Hf3ZrO8 (space group #111); DFT-PBEsol; lowest optical phonon at the zone centre (negative if imaginary) 79.67 cm⁻¹; mean electronic relative permittivity 5.284; long-wavelength refractive index (mean over directions) 2.299; birefringence (extraordinary less ordinary index) -0.115
Sc4InN5 (space group #166); PET-MAD-S 1.6 (machine-learned potential); lowest optical phonon at the zone centre (negative if imaginary) 106.4 cm⁻¹
Mn3ZnN (space group #221); DFT-PBE (remark: not the ground state); lowest optical phonon at the zone centre (negative if imaginary) 157.3 cm⁻¹
MoSTe (space group R3m), +2% uniaxial strain along [1-100]; r2SCAN+D3(BJ); lowest optical phonon at the zone centre (negative if imaginary) 164.1 cm⁻¹
AuZn2 (space group #139); PET-MAD-S 1.6 (machine-learned potential); lowest optical phonon at the zone centre (negative if imaginary) 107.1 cm⁻¹
Ti2Pt2SiGe (space group P-4m2); AM05; lowest optical phonon at the zone centre (negative if imaginary) 113.2 cm⁻¹
InBAsP (space group #25); DFT-PBE; lowest optical phonon at the zone centre (negative if imaginary) 70.31 cm⁻¹
Pb2Hg3SeTe4 (space group #44); PET-MAD-S 1.6 (machine-learned potential); lowest optical phonon at the zone centre (negative if imaginary) 13.23 cm⁻¹
VW2CN2 (space group Cm); PET-MAD-S 1.6 (machine-learned potential); lowest optical phonon at the zone centre (negative if imaginary) 164.0 cm⁻¹
C40 CrSi2 (space group #180), uniaxial strain ∥ [0001]: +3%, transverse dimensions constant; SevenNet-0 (machine-learned potential); lowest optical phonon at the zone centre (negative if imaginary) 115.0 cm⁻¹
hexagonal K3Sb, pressure: 1.5 GPa; vdW-DF-cx; lowest optical phonon at the zone centre (negative if imaginary) 41.81 cm⁻¹
α-Mg3Sb2; LAK; lowest optical phonon at the zone centre (negative if imaginary) 74.57 cm⁻¹
hexagonal InGaO3 (space group P63/mmc), +1% uniaxial strain along [0001]; DFT-PBEsol; lowest optical phonon at the zone centre (negative if imaginary) 81.56 cm⁻¹; mean electronic relative permittivity 4.566; long-wavelength refractive index (mean over directions) 2.137
wurtzite SiC, (0001) in-plane biaxial strain of -0.5%; DFT-PBE; lowest optical phonon at the zone centre (negative if imaginary) 257.0 cm⁻¹; mean electronic relative permittivity 7.059 [lab value: unstrained SiC (2H, P63mc): electronic permittivity = 6.84 (along c)]
β-GaS; MACE-MPA-0+D3(BJ) (machine-learned potential); lowest optical phonon at the zone centre (negative if imaginary) 24.67 cm⁻¹
HgZnS2 (space group #186); PET-OMAD-S (machine-learned potential); lowest optical phonon at the zone centre (negative if imaginary) 26.08 cm⁻¹